Computed values

1. Y6C2I7 [C2/m]: r2SCAN+rVV10 spin polarisation of the current, negative for the minority spin -55 %, root-mean-square Fermi velocity 2.78 10⁵ m/s, lowest plasma frequency of any direction 0.41 eV, resistivity times mean free path 79.8 10⁻¹⁶ Ω m², resistivity times mean free path, along the best axis 29.7 10⁻¹⁶ Ω m², resistivity times mean free path, along the worst axis 648.5 10⁻¹⁶ Ω m²
2. orthorhombic Hf4Al11Si [Pmmm]: r2SCAN+rVV10 spin polarisation of the current, negative for the minority spin 0.0 %, root-mean-square Fermi velocity 6.29 10⁵ m/s, lowest plasma frequency of any direction 3.46 eV, resistivity times mean free path 17.4 10⁻¹⁶ Ω m², resistivity times mean free path, along the best axis 14.5 10⁻¹⁶ Ω m², resistivity times mean free path, along the worst axis 27.6 10⁻¹⁶ Ω m²
3. γ′-TiCo3: DFT (PBE) spin polarisation of the current, negative for the minority spin -51 %, excess of the majority spin's squared plasma frequency over the minority's -11.1 eV²
4. La2SbCl2 [P-3m1]: r2SCAN+rVV10 spin polarisation of the current, negative for the minority spin 0.0 %, root-mean-square Fermi velocity 4.09 10⁵ m/s, lowest plasma frequency of any direction 1.15 eV, resistivity times mean free path 27.8 10⁻¹⁶ Ω m², resistivity times mean free path, along the best axis 19.8 10⁻¹⁶ Ω m², resistivity times mean free path, along the worst axis 153.9 10⁻¹⁶ Ω m²
5. Nb2CoGa8 [P4/mmm]: r2SCAN meta-GGA spin polarisation of the current, negative for the minority spin 0.0 %
6. rhombohedral RbZrSe2 [R-3m]: r2SCAN+rVV10 spin polarisation of the current, negative for the minority spin 0.0 %, root-mean-square Fermi velocity 5.10 10⁵ m/s, lowest plasma frequency of any direction 1.03 eV, resistivity times mean free path 22.0 10⁻¹⁶ Ω m², resistivity times mean free path, along the best axis 15.2 10⁻¹⁶ Ω m², resistivity times mean free path, along the worst axis 228.4 10⁻¹⁶ Ω m²
7. orthorhombic BaSi5 [Imma]: r2SCAN+rVV10 spin polarisation of the current, negative for the minority spin 0.0 %, root-mean-square Fermi velocity 8.29 10⁵ m/s, lowest plasma frequency of any direction 1.92 eV, resistivity times mean free path 21.9 10⁻¹⁶ Ω m², resistivity times mean free path, along the best axis 9.1 10⁻¹⁶ Ω m², resistivity times mean free path, along the worst axis 80.0 10⁻¹⁶ Ω m²
8. orthorhombic LuCoSi [Pnma]: r2SCAN meta-GGA spin polarisation of the current, negative for the minority spin 0.0 %, lowest plasma frequency of any direction 1.69 eV, highest plasma frequency of any direction 3.39 eV, resistivity times mean free path 21.0 10⁻¹⁶ Ω m², resistivity times mean free path, along the best axis 11.5 10⁻¹⁶ Ω m², resistivity times mean free path, along the worst axis 46.3 10⁻¹⁶ Ω m²
9. triclinic TaMoRu4B4 [P1]: DFT (PBE) spin polarisation of the current, negative for the minority spin 0.0 %
10. tetragonal Ta2Te [P4/nmm]: r2SCAN meta-GGA spin polarisation of the current, negative for the minority spin 0.0 %, lowest plasma frequency of any direction 1.53 eV, highest plasma frequency of any direction 2.57 eV, resistivity times mean free path 25.9 10⁻¹⁶ Ω m², resistivity times mean free path, along the best axis 21.7 10⁻¹⁶ Ω m², resistivity times mean free path, along the worst axis 42.0 10⁻¹⁶ Ω m²
11. tetragonal In10Pb3Te3 [P4/mmm]: r2SCAN+rVV10 spin polarisation of the current, negative for the minority spin 0.0 %, root-mean-square Fermi velocity 9.76 10⁵ m/s, lowest plasma frequency of any direction 2.25 eV, resistivity times mean free path 19.3 10⁻¹⁶ Ω m², resistivity times mean free path, along the best axis 14.2 10⁻¹⁶ Ω m², resistivity times mean free path, along the worst axis 69.6 10⁻¹⁶ Ω m²
12. hexagonal Hf6OsBi2 [P-62m]: r2SCAN meta-GGA spin polarisation of the current, negative for the minority spin 0.0 %, lowest plasma frequency of any direction 1.84 eV, highest plasma frequency of any direction 5.15 eV, resistivity times mean free path 18.6 10⁻¹⁶ Ω m², resistivity times mean free path, along the best axis 7.9 10⁻¹⁶ Ω m², resistivity times mean free path, along the worst axis 56.7 10⁻¹⁶ Ω m²
13. cubic AgIr2S4 [Fd-3m]: r2SCAN meta-GGA spin polarisation of the current, negative for the minority spin 0.0 %
14. WReTe2 [Pm]: r2SCAN+rVV10 spin polarisation of the current, negative for the minority spin 0.0 %, root-mean-square Fermi velocity 2.51 10⁵ m/s, lowest plasma frequency of any direction 0.48 eV, resistivity times mean free path 52.1 10⁻¹⁶ Ω m², resistivity times mean free path, along the best axis 22.9 10⁻¹⁶ Ω m², resistivity times mean free path, along the worst axis 249.1 10⁻¹⁶ Ω m²
15. Ti2NCl2 [R-3m]: r2SCAN meta-GGA spin polarisation of the current, negative for the minority spin 0.0 %, lowest plasma frequency of any direction 0.50 eV, highest plasma frequency of any direction 4.35 eV, resistivity times mean free path 19.6 10⁻¹⁶ Ω m², resistivity times mean free path, along the best axis 13.2 10⁻¹⁶ Ω m², root-mean-square Fermi velocity 4.98 10⁵ m/s
16. rhombohedral Sr3Hg8Tl3Te2 [R-3m]: r2SCAN+rVV10 spin polarisation of the current, negative for the minority spin 0.0 %, root-mean-square Fermi velocity 6.97 10⁵ m/s, resistivity times mean free path 26.9 10⁻¹⁶ Ω m², resistivity times mean free path, along the best axis 18.1 10⁻¹⁶ Ω m², highest plasma frequency of any direction 4.48 eV, difference between the highest and the lowest plasma frequency 3.83 eV